Simulation summary

monoclinic HfO2 [P21/c], S on O's site next to interstitial Cu, in its lowest form at each charge | HSE06 (remark: the supercell may bias an open shell's anisotropy; not checked against measurements) | ε(+2/+1) − E_VBM at ΔV/V = -1.5% (hydrostatic) 2.092 eV | ε(+2/+1) − E_VBM at ΔV/V = +1.5% (hydrostatic) 2.228 eV | CTL (+2/+1) referenced to the valence band edge, -2% in-plane biaxial strain on (001) 2.172 eV | CTL (+2/+1) referenced to the valence band edge, +2% in-plane biaxial strain on (001) 2.155 eV | Fermi level above EV at which the stable charge state changes between +2 and +1, at -1% strain under uniaxial stress along [100] 2.122 eV | Fermi level above EV at which the stable charge state changes between +2 and +1, at +1% strain under uniaxial stress along [100] 2.191 eV
α-quartz SiO2 [P3221, No. 154], defect pair of Al incorporated on the Si sublattice and As incorporated on the Si sublattice, charge-state-specific ground-state geometry | HSE06 (remark: the supercell may bias an open shell's anisotropy; its two charges lie on unlike sites or axes; not checked against measurements) | ε(+1/0) − E_VBM at ΔV/V = -1.5% (hydrostatic) 0.434 eV | ε(+1/0) − E_VBM at ΔV/V = +1.5% (hydrostatic) 0.419 eV | CTL (+1/0) referenced to the valence band edge, -2% in-plane biaxial strain on (001) 0.460 eV | CTL (+1/0) referenced to the valence band edge, +2% in-plane biaxial strain on (001) 0.382 eV | ε(+1/0) − E_VBM for the lowest-energy orientation under [100] uniaxial stress at -1% strain 0.425 eV | ε(+1/0) − E_VBM for the lowest-energy orientation under [100] uniaxial stress at +1% strain 0.402 eV
ZnO, defect pair of Ag incorporated on the Zn sublattice and Li incorporated on the Zn sublattice, charge-state-specific ground-state geometry | HSE06 (remark: the pair may not be bound; not checked against measurements) | ε(-1/-2) − E_VBM at ΔV/V = -1.5% (hydrostatic) 1.785 eV | ε(-1/-2) − E_VBM at ΔV/V = +1.5% (hydrostatic) 1.747 eV | CTL (-1/-2) referenced to the valence band edge, -2% in-plane biaxial strain on (001) 1.805 eV | ε(-1/-2) − E_VBM for the lowest-energy orientation under [100] uniaxial stress at -1% strain 1.755 eV | ε(-1/-2) − E_VBM for the lowest-energy orientation under [100] uniaxial stress at +1% strain 1.745 eV
wurtzite GaN [P63mc], Be on Ga's site next to Fe on Ga's site, in its lowest form at each charge | HSE06 (remark: its two charges lie on unlike sites or axes; not checked against measurements) | ε(+1/0) − E_VBM at ΔV/V = -1.5% (hydrostatic) 0.037 eV | CTL (+1/0) referenced to the valence band edge, -2% in-plane biaxial strain on (001) 0.183 eV | ε(+1/0) − E_VBM for the lowest-energy orientation under [100] uniaxial stress at -1% strain 0.016 eV